First-principles data

[ωB97M-V/SMD//B3LYP-D4] aqueous-phase Si–C scission by HF2⁻ in the Si(OH)3-CH2SiH3 cluster model of SiC or SiCO, 1 further explicit water, etchant at 1 mol/L, associative path (remark: this method missed its lab check; the change with temperature is unreliable; B3LYP-D4 and ωB97M-V disagree, so the saddle may be misplaced; with so few waters the separated reactants lie too high, so the etchant seems too reactive): maximum Gibbs energy rise from the reactants or any minimum to a later transition state at 80 °C = 144.4 kJ/mol, log10 of the Eyring rate constant per bond (s⁻¹) at 80 °C and 1 M etchant = -8.5
[ωB97M-V/SMD//B3LYP-D4] breaking of the Si-N bond of the SiN_x model cluster Si(OH)3-NHSi(OH)3 by the HF/H3O⁺ pair in water, associative mechanism, 3 additional explicit waters, preformed etchant complex at 1 mol/L (remark: this method missed its lab check; the change with temperature is unreliable; ωB97M-V's Si-N barriers are far below those from measured etch rates): maximum Gibbs energy rise from the reactants or any minimum to a later transition state at 80 °C = 29.4 kJ/mol, per-bond log10 TST rate (rate in s⁻¹) for 1 M preassociated etchant at T = 80 °C = 8.5
[ωB97M-V/SMD//B3LYP-D4] HCl-induced Si–Si bond scission in the silicon model cluster SiH(SiH3)2–SiH3 in the aqueous phase, microsolvated by 3 additional H2O, c(preassociated etchant) = 1 mol/L, direct path without an adduct (remark: this method missed its lab check; the change with temperature is unreliable): maximum Gibbs energy rise from the reactants or any minimum to a later transition state at 80 °C = 146.5 kJ/mol, per-bond log10 TST rate (rate in s⁻¹) for 1 M preassociated etchant at T = 80 °C = -8.8
[ωB97M-V/SMD//B3LYP-D4] HCl-induced Si–Si bond scission in the silicon model cluster SiH2(SiH3)–SiH3 in the aqueous phase, microsolvated by 3 additional H2O, c(preassociated etchant) = 1 mol/L, direct path without an adduct (remark: this method missed its lab check; the change with temperature is unreliable): maximum Gibbs energy rise from the reactants or any minimum to a later transition state at 80 °C = 133.2 kJ/mol, per-bond log10 TST rate (rate in s⁻¹) for 1 M preassociated etchant at T = 80 °C = -6.8
[ωB97M-V/SMD//B3LYP-D4] aqueous cleavage of the Ge-O bond of Ge(GeH3)3-OH (a cluster model of germanium) by H2O2 (keeping its O-O bond), associative pathway, 3 additional explicit waters, etchant concentration 1 mol/L (remark: this method missed its lab check; the change with temperature is unreliable): maximum Gibbs energy rise from the reactants or any minimum to a later transition state at 80 °C = 116.7 kJ/mol, log10 of the Eyring rate constant per bond (s⁻¹) at 80 °C and 1 M etchant = -4.4
[ωB97M-V/SMD//B3LYP-D4] the aqueous cleavage of the Si-As bond of SiH2(OH)-AsH2 (a cluster model of arsenic-doped silicon) by HF2⁻, 3 further explicit waters, etchant at 1 mol/L, associative path (remark: this method missed its lab check; the change with temperature is unreliable): maximum Gibbs energy rise from the reactants or any minimum to a later transition state at 80 °C = 53.1 kJ/mol, log10 of the Eyring rate constant per bond (s⁻¹) at 80 °C and 1 M etchant = 5.0
[ωB97M-V/SMD//B3LYP-D4] wet-etch step in which aqueous HF2⁻ cleaves SiHF2-H at the Si-H bond, associative pathway, 3 additional explicit waters, etchant concentration 1 mol/L (remark: this method missed its lab check; the change with temperature is unreliable): maximum Gibbs energy rise from the reactants or any minimum to a later transition state at 80 °C = 42.2 kJ/mol, log10 of the Eyring rate constant per bond (s⁻¹) at 80 °C and 1 M etchant = 6.6
[ωB97M-V/SMD//B3LYP-D4] Si-Cl bond breaking in SiCl(OH)2-Cl (etchant: HF, solvent: water), associative pathway, 3 additional explicit waters, etchant concentration 1 mol/L (remark: this method missed its lab check; the change with temperature is unreliable): maximum Gibbs energy rise from the reactants or any minimum to a later transition state at 80 °C = 54.7 kJ/mol, log10 of the Eyring rate constant per bond (s⁻¹) at 80 °C and 1 M etchant = 4.8
[ωB97M-V/SMD//B3LYP-D4] the aqueous cleavage of the Ti-O bond of Ti(OH)2F-OTi(OH)3 (a cluster model of TiO2) by OH⁻, 3 further explicit waters, etchant at 1 mol/L, hydrolysis (remark: this method missed its lab check; the change with temperature is unreliable; the metal has fewer neighbors than in many solids, so may react far more easily than its film; the metal may hold too few waters; ωB97M-V's barriers on metals are below measured ones; forms with a further bridge, which can be much lower, were left out): maximum Gibbs energy rise from the reactants or any minimum to a later transition state at 80 °C = 41.4 kJ/mol, log10 of the Eyring rate constant per bond (s⁻¹) at 80 °C and 1 M etchant = 6.7
[ωB97M-V/SMD//B3LYP-D4] attack by H2O2, with retention of its O–O bond, that ruptures the Ge–O bond of a Ge(OGeH3)(OH)2-OGeH3 cluster representing GeO2 in aqueous medium, associative pathway, 3 additional explicit waters, etchant concentration 1 mol/L (remark: this method missed its lab check; the change with temperature is unreliable; a lower path may exist): maximum Gibbs energy rise from the reactants or any minimum to a later transition state at 80 °C = 88.9 kJ/mol, log10 of the Eyring rate constant per bond (s⁻¹) at 80 °C and 1 M etchant = -0.3
[ωB97M-V/SMD//B3LYP-D4] aqueous cleavage of the Sb-O bond of Sb(OH)2-OSb(OH)2 (a cluster model of the native oxide of a III-V compound of Sb) by H2O2 (keeping its O-O bond), associative pathway, 3 additional explicit waters, etchant concentration 1 mol/L (remark: this method missed its lab check; the change with temperature is unreliable): maximum Gibbs energy rise from the reactants or any minimum to a later transition state at 80 °C = 88.1 kJ/mol, log10 of the Eyring rate constant per bond (s⁻¹) at 80 °C and 1 M etchant = -0.2
[ωB97M-V/SMD//B3LYP-D4] the aqueous cleavage of the Ge-Ge bond of GeH(GeH3)2-GeH3 (a cluster model of germanium) by OH⁻, 3 further explicit waters, etchant at 1 mol/L, direct path with no adduct (remark: this method missed its lab check; the change with temperature is unreliable; ωB97M-V's barriers for Ge and SiGe are far above those from measured etch rates): maximum Gibbs energy rise from the reactants or any minimum to a later transition state at 80 °C = 125.5 kJ/mol, log10 of the Eyring rate constant per bond (s⁻¹) at 80 °C and 1 M etchant = -5.7
[ωB97M-V/SMD//B3LYP-D4] cleavage of the Si–Ge bond by HF in water for the SiH2(GeH3)-GeH3 cluster model of SiGe, associative pathway, 3 additional explicit waters, etchant concentration 1 mol/L (remark: this method missed its lab check; the change with temperature is unreliable; ωB97M-V's barriers for Ge and SiGe are far above those from measured etch rates): maximum Gibbs energy rise from the reactants or any minimum to a later transition state at 80 °C = 99.6 kJ/mol, log10 of the Eyring rate constant per bond (s⁻¹) at 80 °C and 1 M etchant = -1.9
[ωB97M-V/SMD//B3LYP-D4] the aqueous oxidation of the Ge-H bond of GeH3-H by H2O2, 3 further explicit waters, etchant at 1 mol/L, one-step oxidation (remark: this method missed its lab check; the change with temperature is unreliable; B3LYP-D4 and ωB97M-V disagree, so the saddle may be misplaced; probably too high, as this functional overestimates saddles with a long O-O bond; ωB97M-V's barriers for Ge and SiGe are far above those from measured etch rates): maximum Gibbs energy rise from the reactants or any minimum to a later transition state at 80 °C = 177.2 kJ/mol, log10 of the Eyring rate constant per bond (s⁻¹) at 80 °C and 1 M etchant = -13.3
[ωB97M-V/SMD//B3LYP-D4] H3O⁺-assisted cleavage of the Si–O bond by H3PO4 in water for the Si(OH)2F-OSiH3 cluster model of SiO2, associative mechanism, 3 additional explicit waters, preformed etchant complex at 1 mol/L (remark: this method missed its lab check; the change with temperature is unreliable): maximum Gibbs energy rise from the reactants or any minimum to a later transition state at 80 °C = 77.3 kJ/mol, per-bond log10 TST rate (rate in s⁻¹) for 1 M preassociated etchant at T = 80 °C = 1.4, maximum Gibbs energy rise from the reactants or any minimum to a later transition state at 160 °C = 94.9 kJ/mol, per-bond log10 TST rate (rate in s⁻¹) for 1 M preassociated etchant at T = 160 °C = 1.5
[ωB97M-V/SMD//B3LYP-D4] aqueous oxidation of the Si-Si bond of SiH2(OH)-SiH2CH3 (a cluster model of carbon-doped silicon) by HO2⁻, 3 more waters included explicitly, 1 mol dm⁻³ etchant, oxidation proceeds stepwise (remark: this method missed its lab check; the change with temperature is unreliable): maximum Gibbs energy rise from the reactants or any minimum to a later transition state at 80 °C = 38.1 kJ/mol, log10 of the Eyring rate constant per bond (s⁻¹) at 80 °C and 1 M etchant = 7.2
[ωB97M-V/SMD//B3LYP-D4] aqueous cleavage of the Ge-H bond of GeH(GeH3)2-H (a cluster model of germanium) by HO2⁻ (keeping its O-O bond), 3 additional explicit water molecules, 1 M etchant, direct pathway without adduct formation (remark: this method missed its lab check; the change with temperature is unreliable; ωB97M-V's barriers for Ge and SiGe are far above those from measured etch rates): maximum Gibbs energy rise from the reactants or any minimum to a later transition state at 80 °C = 142.5 kJ/mol, log10 of the Eyring rate constant per bond (s⁻¹) at 80 °C and 1 M etchant = -8.2
[ωB97M-V/SMD//B3LYP-D4] aqueous cleavage of the Si-O bond of Si(OH)3-OSiH3 (a cluster model of SiO2) by water (helped by acetic acid), associative pathway, 3 additional explicit waters, etchant concentration 1 mol/L (remark: this method missed its lab check; the change with temperature is unreliable): maximum Gibbs energy rise from the reactants or any minimum to a later transition state at 80 °C = 91.1 kJ/mol, log10 of the Eyring rate constant per bond (s⁻¹) at 80 °C and 1 M etchant = -0.6
[ωB97M-V/SMD//B3LYP-D4] cleavage of the Ga–P bond by HBr in water for the Ga(OH)2(H2O)-PH2 cluster model of GaP, 3 additional explicit water molecules, 1 M preassociated etchant, incoming ligand binds to the metal first (remark: this method missed its lab check; the change with temperature is unreliable; the metal has fewer neighbors than in many solids, so may react far more easily than its film; the metal may hold too few waters; ωB97M-V's barriers on metals are below measured ones): maximum Gibbs energy rise from the reactants or any minimum to a later transition state at 80 °C = 74.5 kJ/mol, per-bond log10 TST rate (rate in s⁻¹) for 1 M preassociated etchant at T = 80 °C = 1.8
[ωB97M-V/SMD//B3LYP-D4] reaction of the HF2⁻ anion with SiH2(OH)–SnH3 (model compound for SiGeSn) that cleaves the Si–Sn linkage in water, 3 additional explicit water molecules, 1 M etchant, direct pathway without adduct formation (remark: this method missed its lab check; the change with temperature is unreliable): maximum Gibbs energy rise from the reactants or any minimum to a later transition state at 80 °C = 67.8 kJ/mol, log10 of the Eyring rate constant per bond (s⁻¹) at 80 °C and 1 M etchant = 2.8
[ωB97M-V/SMD//B3LYP-D4] aqueous-phase Si-N cleavage by HF + AcOH in Si(NHSiH3)2F-NHSiH3 (SiN cluster model), associative mechanism, 3 additional explicit waters, preformed etchant complex at 1 mol/L (remark: this method missed its lab check; the change with temperature is unreliable; ωB97M-V's Si-N barriers are far below those from measured etch rates): maximum Gibbs energy rise from the reactants or any minimum to a later transition state at 80 °C = 57.3 kJ/mol, per-bond log10 TST rate (rate in s⁻¹) for 1 M preassociated etchant at T = 80 °C = 4.4
[ωB97M-V/SMD//B3LYP-D4] rupture of the Ge–Si linkage of Ge(SiH3)(OH)2-SiH3 (a molecular model of SiGe) on attack by HF together with HCl in water, associative mechanism, 3 additional explicit waters, preformed etchant complex at 1 mol/L (remark: this method missed its lab check; the change with temperature is unreliable; ωB97M-V's barriers for Ge and SiGe are far above those from measured etch rates): maximum Gibbs energy rise from the reactants or any minimum to a later transition state at 80 °C = 160.1 kJ/mol, per-bond log10 TST rate (rate in s⁻¹) for 1 M preassociated etchant at T = 80 °C = -10.8
[ωB97M-V/SMD//B3LYP-D4] the aqueous oxidation of the Ga-Sb bond of GaCl2(H2O)-SbH2 (a cluster model of GaSb) by H2O2, 3 further explicit waters, etchant at 1 mol/L, multistep oxidation (remark: this method missed its lab check; the change with temperature is unreliable; B3LYP-D4 and ωB97M-V disagree, so the saddle may be misplaced; probably too high, as this functional overestimates saddles with a long O-O bond; the metal has fewer neighbors than in many solids, so may react far more easily than its film; the metal may hold too few waters; ωB97M-V's barriers on metals are below measured ones): maximum Gibbs energy rise from the reactants or any minimum to a later transition state at 80 °C = 121.6 kJ/mol, log10 of the Eyring rate constant per bond (s⁻¹) at 80 °C and 1 M etchant = -5.1
[ωB97M-V/SMD//B3LYP-D4] aqueous cleavage of the Si-H bond of Si(SiH3)(PH2)(OH)-H (a cluster model of silicon with phosphorus) by HF2⁻, associative pathway, 3 additional explicit waters, etchant concentration 1 mol/L (remark: this method missed its lab check; the change with temperature is unreliable): maximum Gibbs energy rise from the reactants or any minimum to a later transition state at 80 °C = 67.1 kJ/mol, log10 of the Eyring rate constant per bond (s⁻¹) at 80 °C and 1 M etchant = 2.9
[ωB97M-V/SMD//B3LYP-D4] rupture of the Si–N linkage of Si(NHSiH3)2F-NHSiH3, a molecular model of silicon nitride, by HF together with H3PO4 in aqueous medium, associative mechanism, 3 additional explicit waters, preformed etchant complex at 1 mol/L (remark: this method missed its lab check; the change with temperature is unreliable; ωB97M-V's Si-N barriers are far below those from measured etch rates): free energy of activation ΔG_act (80 °C, max. rise from reactants or any prior minimum, even off-path) = 72.6 kJ/mol, per-bond log10 TST rate (rate in s⁻¹) for 1 M preassociated etchant at T = 80 °C = 2.1, free energy of activation ΔG_act (160 °C, max. rise from reactants or any prior minimum, even off-path) = 71.2 kJ/mol, per-bond log10 TST rate (rate in s⁻¹) for 1 M preassociated etchant at T = 160 °C = 4.4
[ωB97M-V/SMD//B3LYP-D4] reaction of the OH⁻ anion with GeH(SiH3)(OH)–SiH3 (model compound for SiGe) that cleaves the Ge–Si linkage in water, associative pathway, 3 additional explicit waters, etchant concentration 1 mol/L (remark: this method missed its lab check; the change with temperature is unreliable; ωB97M-V's barriers for Ge and SiGe are far above those from measured etch rates): maximum Gibbs energy rise from the reactants or any minimum to a later transition state at 80 °C = 94.5 kJ/mol, log10 of the Eyring rate constant per bond (s⁻¹) at 80 °C and 1 M etchant = -1.1
[ωB97M-V/SMD//B3LYP-D4] Si–Si bond scission in Si(SiH3)2(OH)-SiH3 (Si cluster model) by aqueous F⁻ in the presence of NH4⁺, associative mechanism, 3 additional explicit waters, preformed etchant complex at 1 mol/L (remark: this method missed its lab check; the change with temperature is unreliable): maximum Gibbs energy rise from the reactants or any minimum to a later transition state at 80 °C = 73.5 kJ/mol, per-bond log10 TST rate (rate in s⁻¹) for 1 M preassociated etchant at T = 80 °C = 2.0
[ωB97M-V/SMD//B3LYP-D4] aqueous-phase Si–N bond breaking by HF in silicon nitride modeled by the Si(NHSiH3)2F-NHSiH3 cluster, associative pathway, 3 additional explicit waters, etchant concentration 1 mol/L (remark: this method missed its lab check; the change with temperature is unreliable; ωB97M-V's Si-N barriers are far below those from measured etch rates): maximum Gibbs energy rise from the reactants or any minimum to a later transition state at 80 °C = 58.4 kJ/mol, log10 of the Eyring rate constant per bond (s⁻¹) at 80 °C and 1 M etchant = 4.2
[ωB97M-V/SMD//B3LYP-D4] aqueous-phase Si-N cleavage by HF + AcOH in Si(OH)3-NHSiH3 (SiN cluster model), associative mechanism, 3 additional explicit waters, preformed etchant complex at 1 mol/L (remark: this method missed its lab check; the change with temperature is unreliable; ωB97M-V's Si-N barriers are far below those from measured etch rates): maximum Gibbs energy rise from the reactants or any minimum to a later transition state at 80 °C = 47.0 kJ/mol, per-bond log10 TST rate (rate in s⁻¹) for 1 M preassociated etchant at T = 80 °C = 5.9
[ωB97M-V/SMD//B3LYP-D4] reaction of the silicon oxynitride model cluster Si(NH2)3-OSiH3 with aqueous F⁻ to break the Si–O bond, associative pathway, 3 additional explicit waters, etchant concentration 1 mol/L (remark: this method missed its lab check; the change with temperature is unreliable): maximum Gibbs energy rise from the reactants or any minimum to a later transition state at 80 °C = 80.1 kJ/mol, log10 of the Eyring rate constant per bond (s⁻¹) at 80 °C and 1 M etchant = 1.0
[ωB97M-V/SMD//B3LYP-D4] aqueous cleavage of the Si-O bond of Si(CH3)3-OSiH3 (a cluster model of a low-k organosilicate) by H2O2 (keeping its O-O bond), associative pathway, 3 additional explicit waters, etchant concentration 1 mol/L (remark: this method missed its lab check; the change with temperature is unreliable): maximum Gibbs energy rise from the reactants or any minimum to a later transition state at 80 °C = 147.8 kJ/mol, log10 of the Eyring rate constant per bond (s⁻¹) at 80 °C and 1 M etchant = -9.0
[ωB97M-V/SMD//B3LYP-D4] cleavage of the Ge–Si bond by HF in water for the GeH2(OH)-SiH3 cluster model of SiGe, 3 additional explicit water molecules, 1 M etchant, direct pathway without adduct formation (remark: this method missed its lab check; the change with temperature is unreliable; ωB97M-V's barriers for Ge and SiGe are far above those from measured etch rates): maximum Gibbs energy rise from the reactants or any minimum to a later transition state at 80 °C = 158.7 kJ/mol, log10 of the Eyring rate constant per bond (s⁻¹) at 80 °C and 1 M etchant = -10.6